First-principles data

HSE03 run on HfZr₂MoC₄ (space group R3m) finished: density of states within about 0.4 eV of the Fermi level = 0.189 states/eV per atom
DFT (PBEsol) run on LiTi₃Co₈Si₄ (space group Pm3̄m) (remark: doubtful) finished: density of states within about 0.4 eV of the Fermi level = 0.527 states/eV per atom
HISS run on Sr₃In₇Ga₄ (space group P1̄) finished: density of states within about 0.4 eV of the Fermi level = 0.287 states/eV per atom
DFT (r2SCAN) run on RuCo5Cu2 (space group P-6m2) finished: density of states within about 0.4 eV of the Fermi level = 0.815 states/eV per atom, spin polarisation near the Fermi level = -46.27 %, largest spin moment on one atom = 1.923 μB
hybrid DFT (HSE06) run on WTaMoRu5 (space group Cm) finished: density of states within about 0.4 eV of the Fermi level = 0.575 states/eV per atom, energy of mixing from WMo2Ru5 and WTa2Ru5 in the Fmm2 structure = -2.230 meV/atom
DFT (PBEsol) run on Zr₂Ni₂Ag (space group P4/mbm), point defect Co_Ni, site fraction 1/12 finished: density of states within about 0.4 eV of the Fermi level = 0.763 states/eV per atom
hybrid DFT (HSE06) run on fluorite AmO₂, point defect P_O, site fraction 1/16 (remark: doubtful) finished: density of states within about 0.4 eV of the Fermi level = 0.354 states/eV per atom, spin polarisation near the Fermi level = 94.00 %
DFT (PBEsol) run on Sc₂TiInO (space group P4/mmm), point defect Sn_Ti, site fraction 1/6 (remark: doubtful: two programs disagree under PBEsol) finished: density of states within about 0.4 eV of the Fermi level = 0.775 states/eV per atom, largest spin moment on one atom = 0.751 μB
hybrid DFT (HSE06) run on NbCuAl (space group I4mm) finished: density of states within about 0.4 eV of the Fermi level = 0.297 states/eV per atom
BLYP run on IrMoO₅ (space group Amm2), molybdenum-site vanadium, site fraction 1/4 (remark: doubtful: the average over energy may be far from the value at the Fermi level itself, and can even change the other way) finished: density of states within about 0.4 eV of the Fermi level = 0.284 states/eV per atom
DFT (PBEsol) run on FeNi6Ag (space group P4/mmm), Cr substituting for Fe, 1 in 4 (remark: doubtful: the run may have ended in a false, metastable or unconverged electronic or spin state) finished: density of states within about 0.4 eV of the Fermi level = 1.141 states/eV per atom, spin polarisation near the Fermi level = -33.78 %, net spin moment of the cell = 20.31 μB
SG4 run on Hf₄ZnC₂Sb (space group P6̄m2) finished: density of states within about 0.4 eV of the Fermi level = 0.482 states/eV per atom